Calculations on Rh3NiAl6 (space group Amm2) (at 8 GPa) with vdW-DF-C09 yield a density of electronic states g(E) within roughly 0.2 eV on either side of the Fermi level of 0.429 states/eV per atom.